Ga8Pd6Mg, slab cut parallel to the (10-11) plane, ca. 12 Å thick, in the ordered crystal's own setting by DFT (PBEsol) -> DOS within ~0.2 eV of EF 0.305 states/eV per atom
GaTi2C (R3m) by optB88-vdW -> DOS within ~0.2 eV of EF 0.335 states/eV per atom, average Fermi velocity 4.317 10⁵ m/s